Simulation summary

Ba2GaGe (Amm2); r2SCAN (remark: the magnetic order is undecided); total magnetic moment per atom 0.2 μB/atom
InMgHo (P6̄2m); r2SCAN (remark: 4f moments left out); total magnetic moment per atom 0.0 μB/atom
Nb₂Te₉ (P1̄); r2SCAN+rVV10; total magnetic moment per atom 0.0 μB/atom
BaGa2O(AsO4)2 (C2); r2SCAN+U; total magnetic moment per atom 0.0 μB/atom
Bi₈Se₃ (R3̄m); r2SCAN+D4; total magnetic moment per atom 0.0 μB/atom
Y₅AsS₄ (Immm); r2SCAN; total magnetic moment per atom 0.0 μB/atom
Pt₄Y (Imma); PBEsol; total magnetic moment per atom 0.0 μB/atom
V₃PrBa₂O₁₁ (P2₁/c); r2SCAN+U (remark: 4f moments left out); total magnetic moment per atom 0.0 μB/atom
trilayer nickelate La438; r2SCAN+U; total magnetic moment per atom 0.0 μB/atom
Hf3Ru2 (P4/mmm); r2SCAN; total magnetic moment per atom 0.0 μB/atom
InCo₂Zr₂ (P4/mbm); r2SCAN; total magnetic moment per atom 0.0 μB/atom
beta-magnesium molybdate (C2/m); r2SCAN; total magnetic moment per atom 0.0 μB/atom